First-principles data

Ga7N2P2As3 [R3m], +1.5% biaxial strain parallel to (0001) by GFN1-xTB (tight binding) => energy relative to the unstrained cell 4.010 meV/atom, mean in-plane stress, positive in tension 2.054 GPa